Simulation summary

Calculations on cubic perovskite cesium lead fluoride (uniaxial strain ∥ [001]: +1%, transverse dimensions constant) with GGA-PBEsol yield a strain energy of 0.377 meV/atom and a σ_uniaxial (tensile > 0) of 0.886 GPa.

With PET-OMAD-S (machine-learned potential), we obtain for Al₂CuNi (P4/mmm) (biaxial ε_∥ = +3%, (001) plane) a cell volume per atom of 12.5 Å³ per atom.

Calculations on In₄Se₃S (P3m1) with PBE+D3(BJ) yield a ΔH_f of -0.51 eV per atom.

Calculations on SnGeO4 (Cmmm) with GGA-PBE (remark: without LO-TO splitting) yield a highest optical phonon frequency at Γ of 744 cm⁻¹.

Calculations on AlGa₆Sb₇ (Imm2) (at a pressure of 3 GPa) with DFT-LDA yield a cell volume per atom of 26.6 Å³ per atom.

Calculations on AlGaNP (Cm) (biaxial ε_∥ = -1.6%, (001) plane) with r²SCAN yield a d_max from P to its first coordination shell of 2.381 Å and a strain perpendicular to the (001) plane of 1.304 %.

With DFT-LDA, we obtain for TiSc₃N₄ (Pm3̄m) a cell volume per atom of 10.4 Å³ per atom.

Calculations on Nb₂AgNaO₆ (R3) with SevenNet-0 (machine-learned potential) yield a C44 of 22.59 GPa, a Hill-averaged Poisson ratio of 0.370, a speed of sound (longitudinal, polycrystalline) of 5.234 km/s, a transverse acoustic velocity v_T in polycrystalline form of 2.377 km/s and an elastic Debye temperature θ_D of 341.6 K.

Calculations on Ti₂ScTlS₆ (Pmm2) with GGA-PBEsol yield a cell volume per atom of 21.1 Å³ per atom.

Calculations on Ru₂NbTa (P4/mmm) with GGA-PBEsol yield a bulk modulus B_0 of 254 GPa.

With AM05, we obtain for IrSi₂ (Fm3̄m) (under uniaxial strain of -2.4% in the [001] direction) a N(E) within ~0.2 eV of E_F of 0.338 states/eV per atom and an average Fermi velocity of 8.128 10⁵ m/s.

With GGA-PBE, we obtain for ZnHgSTe (R3m) a cell volume per atom of 28.1 Å³ per atom.